DFT results

Hf6In2S (space group Fm-3m, No. 225) by HISS => computed band gap 0.22 eV
CaPd2Zn2 (space group I4/mmm), (100) surface, 8.2 Å film by BEEF-vdW => work function 3.92 eV
CaNiSb2 (space group P4/nmm, No. 129), neutral missing Sb atom (4-fold site), 32 atoms/cell by v2-sregTM => density of states within about 0.4 eV of the Fermi level 0.591 states/eV per atom
AcCsS2 (11-20) surface (space group R-3m, No. 166), 8.9 Å slab by HSE => computed smallest direct gap 3.199 eV
ordered Sc1.5In0.5N (space group P63/mmc, No. 194) by DFT-LDA => density of states within about 0.4 eV of the Fermi level 0.367 states/eV per atom
Na6OTe2 (space group P-3m1, No. 164) by GGA-PBEsol => hole mass (harmonic mean over directions) 1.026 m_e, shear modulus (Hill average) 16.21 GPa, Young's modulus (Hill average) 40.31 GPa, elastic constant C11 48.77 GPa, elastic constant C12 15.22 GPa
WRu2Ga (space group P4/mmm) by PET-OMAD-S (machine-learned potential) (remark: without LO-TO splitting) => highest zone-center phonon 231 cm-1
ordered In0.625Ga0.375P0.75As0.25 (space group Pm, No. 6), neutral missing P atom (site 5 of 6), relative to the pure elements, supercell of 32 atoms by MACE-MPA-0 (machine-learned potential) => formation energy 1.82 eV